Simulation summary

rearranged form of bare monoclinic ZrO2(001), after replacing 5.6 O per nm² by S, reaction O(surface) + H2S(g) → S(surface) + H2O(g), 1.07 nm² slab cell; rev-vdW-DF2//r2SCAN+rVV10 (remark: not checked against measurements; a rebuilt layer, which a real surface needn't reach); avg. reaction energy, zero to current coverage: -0.02 eV; mean ΔE_rxn from 2.8 nm⁻² up to this coverage: 0.15 eV